Calculations on rhombohedral Ir4As4Te3Se (space group R3, #146) with SCAN0 (remark: doubtful: it includes the strain energy of another functional's geometry) yield an energy of mixing from IrAsTe and IrAsSe in the P213 structure of 21.42 meV/atom. Calculations on CsAgBiCl6 (space group C2) with DFT (PBEsol) (remark: doubtful: the average over energy may be far from the value at the Fermi level itself, and can even change the other way) yield a density of states within about 0.2 eV of the Fermi level of 0.598 states/eV per atom. Calculations on tetragonal CoNi2Cu (space group I4/mmm, #139) with SevenNet-l3i5 (machine-learned potential) yield a bulk modulus of 228 GPa. With mTASK, we obtain for a neutral thallium antisite on the palladium site (TlPd) in cubic TlPdF3 (space group Pm-3m, #221) (supercell size: 40 atoms) a density of states within about 0.4 eV of the Fermi level of 0.199 states/eV per atom. Calculations on orthorhombic TaWSi (space group Pnma, #62) with HSEsol yield a density of states within about 0.4 eV of the Fermi level of 0.489 states/eV per atom. Calculations on Nb substituting for Co in delafossite PdCoO2 (space group R-3m) (1 in 7) with DFT (PBEsol) (remark: doubtful: the average over energy may be far from the value at the Fermi level itself, and can even change the other way) yield a density of states within about 0.4 eV of the Fermi level of 0.420 states/eV per atom. Calculations on substitutional titanium on the zirconium site (TiZr) in orthorhombic Zr2Zn3Al3 (space group Pmmm, #47) (1 out of 8) with HSE06 hybrid DFT yield a substitution energy of 0.59 eV. Calculations on substitutional fluorine on the boron site (FB) (site 2 of 6) in monoclinic Na3B20 (space group P2/m, #10) (1 out of 40) with r2SCAN+rVV10 yield a substitution energy of 0.64 eV. Calculations on Ba2LaRh (space group P4/nmm) with DFT (PBEsol) yield a shear modulus (Hill average) of 11.67 GPa, a Young's modulus (Hill average) of 29.27 GPa, an elastic constant C11 of 48.16 GPa, an elastic constant C12 of 16.74 GPa, an elastic constant C13 of 7.95 GPa and an elastic constant C33 of 27.11 GPa. Calculations on tetragonal RbK2OsO4 (space group I-4m2, #119) with r2SCAN+rVV10 yield a formation energy of -1.53 eV per atom. Calculations on orthorhombic Ga2Al3P3Sb2 (space group Imm2, #44) with DFT (PBEsol) (remark: without LO-TO splitting) yield a highest zone-center phonon of 422 cm⁻¹. With r2SCAN+rVV10, we obtain for tetragonal Ag2GaBO4 (space group I-4, #82) an electron effective mass of 0.31 electron masses. With r2SCAN meta-GGA, we obtain for Rh substituting for Ge in Cu2ZnGeTe4 (space group I-42m) (1 in 5) a lattice constant a of 6.009 Å, a lattice constant c of 11.95 Å, a mean distance from the doped site to its 4 nearest neighbours of 2.555 Å and a change in volume per atom of -1.036 %. With r2SCAN meta-GGA, we obtain for monoclinic Ba3SrSnS5 (space group Cm, #8) a formation energy of -2.01 eV per atom. With r2SCAN-L, we obtain for a neutral tellurium-site vacancy (VTe) (site 3 of 5) in trigonal Mg3Cd3STe5 (space group P3m1, #156) (48-atom host supercell, chemical potentials taken from the elemental phases) (remark: doubtful: it includes the strain energy of another functional's geometry) a formation energy of 3.55 eV. Calculations on a monoclinic RbLiCd3O4(010) slab (space group Cm, #8) (7.3 Å thick layer) with GAM yield an ionization energy of 4.65 eV. With r2SCAN meta-GGA, we obtain for the (110) surface of Rb2NaRuF6 (space group Fm-3m) (9.0 Å film) a mean distance to the nearest neighbour of 2.186 Å, a distance between the film's outermost nuclei of 8.571 Å and a shortest distance between two atoms of 1.939 Å. Calculations on monoclinic SrScAgTe3 (space group P2_1/m, #11) with DFT (PBEsol) yield an elastic Debye temperature of 185.1 K. With r2SCAN meta-GGA, we obtain for monoclinic FeRuP2 (space group C2, #5) a volume of 12.6 Å³ per atom. With r2SCAN meta-GGA, we obtain for a neutral strontium-site vacancy (VSr) in tetragonal SrPt2GaGe (space group P4/nmm, #129) (supercell size: 30 atoms) a density of states within about 0.4 eV of the Fermi level of 0.524 states/eV per atom. With PET-MAD-S 1.6 (machine-learned potential), we obtain for tetragonal LiGaS2 (space group I-42d, #122) a bulk modulus of 46 GPa. With r2SCAN meta-GGA, we obtain for Zn substituting for Ta in α-Ta2C (space group P-3m1) (1 in 18) a density of states within about 0.4 eV of the Fermi level of 0.284 states/eV per atom. With r2SCAN meta-GGA, we obtain for a trigonal TaMo5(10-10) slab (space group P-3m1, #164) (11.6 Å thick layer) a surface energy of 3.22 J/m². With PBEsol+D3, we obtain for a neutral sulfur-site vacancy (VS) in monoclinic Cd2Zn3STe4 (space group Cm, #8) (40-atom host supercell, chemical potentials taken from the elemental phases) (remark: doubtful: it includes the strain energy of another functional's geometry) a formation energy of 3.09 eV. With PET-OMat-S (machine-learned potential), we obtain for Pt5B2 (space group C2/c) a bulk modulus of 224 GPa. Calculations on substitutional gallium on the germanium site (GaGe) (site 6 of 8) in triclinic SnGe8Si3 (space group P1, #1) (1 out of 16) with r2SCAN meta-GGA yield a substitution energy of 0.21 eV. With r2SCAN-L, we obtain for Ba3ZrRu2O9 (space group P63/mmc) a density of states within about 0.4 eV of the Fermi level of 0.491 states/eV per atom. With r2SCAN meta-GGA, we obtain for Ir substituting for Pt in Hf6PtSn (space group Pm-3) (1 in 4) a substitution energy of 0.51 eV. With r2SCAN meta-GGA, we obtain for a neutral ruthenium-site vacancy (VRu) (site 3 of 3) in monoclinic TaRu3 (space group C2/m, #12) (32-atom supercell, Ta-rich conditions) a formation energy of 2.44 eV. Calculations on orthorhombic HfPd6Zn5 (space group Cmmm, #65) with PET-OMat-S (machine-learned potential) yield a formation energy of -0.60 eV per atom. With r2SCAN meta-GGA, we obtain for VMo2 (space group C2/m) a lattice constant a of 9.274 Å, a lattice constant b of 4.363 Å, a lattice constant c of 5.343 Å, a density of 9.093 g/cm³, a mean distance to the nearest neighbour of 2.649 Å and a β of the conventional cell of 124.9 °. With PBEsol0, we obtain for tetragonal NaTlCl4 (space group I4_1/a, #88) a calculated band gap of 4.03 eV.